α-cristobalite SiO2 (101) with a trimethylsiloxy grafting density of 2.4 nm⁻² and a surface OH density of 2.4 nm⁻², surface Si atom (bonded to O and 2 C, and to Cl of the adsorbate; 1.4 Å below the adsorbate-free surface's top heavy atom) beside reacted BCl3 (split into CH3BCl2 (with CH3 from the slab, with no bond to the surface) and Cl (on Si)), at a coverage of 0.61/nm² | r2SCAN+rVV10 (remark: one of several forms of this termination; other products may be lower) | Si–O bond length 1.65 Å | shortest Si–C bond length 1.84 Å | d_max(Si–C) 1.85 Å | surface–adsorbate Si–Cl bond length 2.08 Å